First-principles data

monoclinic hafnium(IV) oxide in P21/c, nitrogen–nitrogen defect pair (N_O–N_O), charge -1, spin 1/2, on the O site with 4 Hf at a mean 2.20 Å and the O site with 4 Hf at a mean 2.20 Å, about Ci symmetry, nucleus: Hf with 5 O at 2.05 to 2.26 Å and 2 N at 2.11 to 2.25 Å, 2.11 Å from the atom with the most spin, mean of 2 alike / r2SCAN on HSE06 geometries (remark: this charge is never the stable one; the isotropic part lacks core polarization) / isotropic ¹⁷⁷Hf hyperfine coupling a -19.9 MHz / axial ¹⁷⁷Hf hyperfine coupling b (A∥ = a + 2b) 2.69 MHz